Calculated properties

Task: estimate the PBEsol+SOC result for Fe9Pd2Pt in #164.
Answer: magnetic moment 2.04 μB per atom

Q: What does HSE give for a Fe2NiPt(10-10) slab in #166 (5.3 Å film)?
A: The magnetic moment is 1.87 μB per atom.

Task: estimate the GGA-PBEsol result for C4Ce2FLi3O12 in #194.
Answer: magnetic moment 0.09 μB per atom

Task: estimate the r²SCAN result for Br2I2LiMnNa in #5.
Answer: magnetic moment 0.71 μB per atom